Y₈C₃NSe₄ [R3̄m], P incorporated on the Se sublattice (site 1 of 2), site fraction 1/8 | r2SCAN+D3(BJ)-ATM (remark: doubtful: it includes the strain energy of another functional's geometry) | ΔE_sub 1.1 eV
V₄SnC₂Se [P6̄m2], B incorporated on the C sublattice, site fraction 1/8 | r2SCAN-L (remark: doubtful: it includes the strain energy of another functional's geometry) | ΔE_sub 0.3 eV
M-yttrium orthotantalate, Ge incorporated on the Ta sublattice, site fraction 1/4 | PET-OMat-S+D3(BJ) (machine-learned potential) | ΔE_sub 6.0 eV
LaAl₃O₆ [C2/c], Sr incorporated on the La sublattice, site fraction 1/4 | vdW-DF-cx (remark: doubtful: it includes the strain energy of another functional's geometry) | ΔE_sub 3.6 eV